Formula; Symmetry; Method; Average Bader volume of Y [Å³]; Average Bader volume of Ir [Å³]; Average Bader volume of Se [Å³]
rhombohedral Y2IrSe; R-3m; r2SCAN meta-GGA; 15.4; 32.9; 32.6